crystal & space group & theory & result \\
\hline
ZnTeO$_{3}$ & Pbca & r²SCAN shifted to the HSE06 gap & n (E ∥ a, λ = 589 nm) 2.07; refractive index n$_{b}$ at 589 nm 2.10; index of refraction along c at a wavelength of 589 nm 1.95 \\
C$_{10}$H$_{10}$Br$_{2}$HgN$_{6}$O$_{2}$ & P$\bar{1}$ & r²SCAN+rVV10 shifted to the HSE06 gap & RI at 589 nm (vibration direction 35° from a) 1.67; principal index of refraction at λ = 589 nm with vibration direction 30° from c 1.95; refractive index n at 32° from [010] (λ = 589 nm) 2.10 \\
Np$_{2}$YK$_{3}$Te$_{6}$ & C2/m & r²SCAN+rVV10 shifted to the HSE06 gap & refractive index at 589 nm nearly normal to the ab plane 2.63; RI at 589 nm (vibration direction 30° from a) 2.98; refractive index n at 30° from [010] (λ = 589 nm) 3.64 \\
LaPuO2Te & I4mm & r²SCAN shifted to the HSE06 gap & refractive index at 589 nm (E ⊥ c) 2.72; index of refraction along c at a wavelength of 589 nm 2.51 \\
KHgI3 & Pna21 & r²SCAN+rVV10 shifted to the HSE06 gap & n (E ∥ a, λ = 589 nm) 2.15; refractive index n$_{b}$ at 589 nm 2.29; index of refraction along c at a wavelength of 589 nm 2.23 \\
Rb2HgPdCl6 & I4/mmm & r²SCAN+rVV10 shifted to the HSE06 gap & refractive index at 589 nm (E ⊥ c) 2.43; index of refraction along c at a wavelength of 589 nm 3.69 \\
VSnCsBr$_{6}$ & P312 & r²SCAN+U+rVV10 shifted to the HSE06 gap & refractive index at 589 nm (E ⊥ c) 1.75; index of refraction along c at a wavelength of 589 nm 1.96 \\
Pb$_{3}$Li$_{2}$Br$_{8}$ & C2/m & r²SCAN shifted to the HSE06 gap + spin-orbit coupling & RI at 589 nm (vibration direction 31° from a) 2.18; refractive index n$_{b}$ at 589 nm 2.23; principal index of refraction at λ = 589 nm with vibration direction 10° from c 2.23 \\
Bi$_{3}$InBa$_{3}$ & Cmce & r²SCAN+rVV10 shifted to the HSE06 gap & n (E ∥ a, λ = 589 nm) 3.79; refractive index n$_{b}$ at 589 nm 3.77; index of refraction along c at a wavelength of 589 nm 3.83 \\
CaLaCrSnO6 & Pc & r²SCAN+U shifted to the HSE06 gap & n(589 nm, E ⊥ ab) 2.05; refractive index n$_{b}$ at 589 nm 2.06; n (E ∥ a, λ = 589 nm) 2.07 \\
NaY2OsO6 & P21/c & r²SCAN shifted to the HSE06 gap & principal index of refraction at λ = 589 nm with vibration direction 10° from c 2.15; refractive index n$_{b}$ at 589 nm 2.20; refractive index n for 589 nm light polarised nearly normal to the b–c plane 2.22 \\
La2MgCrO6 & P-1 & r²SCAN+U shifted to the HSE06 gap & principal index of refraction at λ = 589 nm with vibration direction 38° from c 2.13; RI at 589 nm (vibration direction 25° from a) 2.29; refractive index n at 27° from [010] (λ = 589 nm) 2.31 \\